{"compound": "FeCoNi", "space_group": "Imm2", "system": "cell parameters taken from FeCoPt", "method": "PBE", "D(E) averaged from about 0.2 eV below to about 0.2 eV above EF [states/eV per atom]": 1.360, "⟨vF⟩ [10⁵ m/s]": 2.155, "DOS spin polarization near EF [%]": -76.34, "largest local spin magnetic moment μ_spin [Bohr magnetons]": 2.775}
{"compound": "V₂SiN", "space_group": "P4/mmm", "method": "PBE", "remark": "not the ground state", "net magnetization [Bohr magnetons per atom]": 0.12}
{"compound": "VNbO₄", "space_group": "I4̄m2", "system": "+0.5% isotropic strain within the (100) plane", "method": "PBEsol", "net magnetization [Bohr magnetons per atom]": 0.31}
{"compound": "Hf₂Ti₂VSi₃", "space_group": "Pm", "method": "PBEsol", "net magnetization [Bohr magnetons per atom]": 0.07}
{"compound": "Si₂Sb₂O", "space_group": "Cmc2₁", "method": "HSE06@PBE", "remark": "doubtful: the step to a band edge, which was taken from another method's bands, may not hold here", "calculated band gap [eV]": 0.48}
{"compound": "Fe", "space_group": "I4/mmm", "method": "PBE", "lattice parameter a [Å]": 2.430, "unit-cell parameter c [Å]": 3.700, "mass per unit volume [g/cm^3]": 8.490, "mean nearest-neighbour distance [Å]": 2.430, "shortest Fe nearest-neighbour distance [Å]": 2.430, "longest Fe–neighbour distance in the first coordination sphere [Å]": 2.525, "experimental value": "Fe (Im-3m): density 7870 kg/m³ (at STP)"}
{"compound": "SiC", "space_group": "P3m1", "method": "PET-OMAD-S (machine-learned potential)", "energy difference ΔE with respect to the P63mc phase [meV per atom]": 0.34}
{"compound": "HfSe₂", "space_group": "Pa3̄", "method": "PBE+D3(BJ)", "GH [GPa]": 32.29, "Young's modulus (Voigt–Reuss–Hill average) [GPa]": 86.61, "energy relative to the 1T phase [meV per atom]": 291.2}